Task: estimate the RPBE result for the (01-13) Cu2SbS surface (P-3m1, trigonal) (slab: large).
Answer: COOH adsorption energy using the revised PBE functional of Hammer, Hansen and Nørskov -0.27 eV

Q: What does r2SCAN give for Eu3Sc4O9 (R3, rhombohedral)?
A: The mean atomic volume is 14 Å3/atom.

Q: What does r2SCAN+U+rVV10 give for the (010) Cu3Ta2O8 surface (P-1, triclinic)?
A: The surface energy σ is 1.1 J/m^2.

Task: estimate the r2SCAN+rVV10 result for the (011) surface of Zn3AsTe2 (Imm2).
Answer: surface energy σ 0.3 J/m^2

Task: estimate the r2SCAN result for Er3Zn4Si4 (C2/m, monoclinic).
Answer: formation energy from the elements -0.5 eV/atom

Q: What does r2SCAN give for Si8C6O7 (P-31m)?
A: The magnetic moment is 0.0 μ_B/atom.

Q: What does r2SCAN give for the (011) PdAl3F12 surface (P-1, triclinic)?
A: The surface energy σ is 0.8 J/m^2.

Q: What does r2SCAN give for Lu17Al15O48 (P-1, triclinic)?
A: The B0 is 216 GPa.

Task: estimate the r2SCAN result for double perovskite Sr2MgTeO6 (I4/m, tetragonal).
Answer: formation energy from the elements -2.5 eV/atom

Task: estimate the r2SCAN, against HSE06's band edges result for F at an interstitial site in AlAsO4 (P2/c, monoclinic).
Answer: donor level below the CBM 1.77 eV, acceptor energy level EA measured from the top of the valence band 2.90 eV and deepest defect level measured from the nearest band edge 1.77 eV

Task: estimate the HSE06 result for Na3SeS2 (P-62m, hexagonal).
Answer: calculated energy gap 1.1 eV

Task: estimate the r2SCAN+rVV10 result for Cr2Ge3O12 (P2_1/c, monoclinic).
Answer: B0 108 GPa